Computed values

Ba2Hg [P4/mmm, No. 123] by r²SCAN => maximum local magnetic moment 0.09 Bohr magnetons, magnetization 0.01 T, spin polarization ratio at the Fermi energy (absolute value) 16 %, FM stabilisation energy against the most favourable competing order 29 meV per magnetic atom
KLaF4 [P2_1/m, No. 11] by r2SCANh => computed minimum direct band gap 8.74 eV, density 4.42 g cm⁻³, ΔE vs. competing phases 23 meV per atom